DFT results

Formula, Case, Theory, Remark, Result
the reaction Ir(CH2CHCH2)* → Ir(CH2CHCH)* + H* on Ir(100), -, rev-vdW-DF2, this method puts whole depositions too far uphill, reaction energy at infinite separation of the adsorbed species -0.29 eV
the reaction H2O2* → OOH* + H* on Rh(111) precovered with 11.9 O per nm², 1.01 nm² cell, rev-vdW-DF2, "not checked against measurements; the layer rearranges into a higher form than its reference, and a lower one may exist; an adsorbed state may be short-lived", reaction energy at infinite separation of the adsorbed species 1.03 eV
dissociation of adsorbed Si2H6 into 2 adsorbed SiH3 on Ru(0001) at an acac precoverage of 1.9 nm⁻², "1.59 nm² cell, acac: acetylacetonate", rev-vdW-DF2, not checked against measurements; an adsorbate has partly split; it may split as it lands; a bond is so stretched that an adsorbate may be little more than its pieces, reaction energy at infinite separation of the adsorbed species -0.13 eV
the reaction Ni(CH3CH(CH3)NC(CH3)NC(CH3)CH3)* → Ni* + CH3CH(CH3)NC(CH3)NC(CH3)CH3* on Al-terminated NiAl(100), -, RPBE//rev-vdW-DF2, this method puts whole depositions too far uphill, reaction energy at infinite separation of the adsorbed species -0.24 eV
reaction Ti(CH3)2Cp2* → Ti(CH3)Cp2* + CH3* on Si/Ti-terminated Ti5Si3(0001), -, optB88-vdW//rev-vdW-DF2, "this method puts whole depositions too far uphill; the program warned about an electronic state; an adsorbate's ring lies on the surface, and has nearly left its metal", reaction energy at infinite separation of the adsorbed species -2.80 eV
otherwise clean AlN(10-10) surface, "reaction Mg(C5H5)2(g) + NH2* → NH(MgC5H5)* + C5H6(g) (exchange with a surface group; the two bonds swap partners) at a surface Al atom, neighbouring N atom carrying H, lateral cell area 1.23 nm²", rev-vdW-DF2//r2SCAN+rVV10, not checked against measurements, ΔE_rxn from the separated reactants to the separated products 0.66 eV; energy change from separated reactants to products still adsorbed on the surface -0.45 eV; E_des (product) 1.11 eV
amorphous hydrogenated silicon carbide (a-SiC:H) containing 42 at.% hydrogen (Si40C44H60 model), "reaction Si-Si + CH3OH → Si-OCH3 + H-Si of one molecule with one Si-Si bond, one typical site, d(Si–Si) = 2.38 Å, attacked Si bound to 3 C + 1 Si, leaving Si to 3 C + 1 Si, ∠(attacked–leaving–neighbor) = 97°, 109°, 115°", r2SCAN on r2SCAN+rVV10 geometries, the same calculation in r2SCAN+rVV10 missed its lab check on reaction energies; the glass is a bond-switching model; other bonds change too, ΔEr with respect to the isolated gas molecule and the empty glass host (exothermic if < 0) 1.17 eV
surface reaction Hf(CH3O)(CH3)_ads → Hf(CH3O)_ads + CH3_ads at the Hf/N-terminated (100) surface of HfN, -, RPBE//rev-vdW-DF2, this method puts whole depositions too far uphill, reaction energy at infinite separation of the adsorbed species 0.78 eV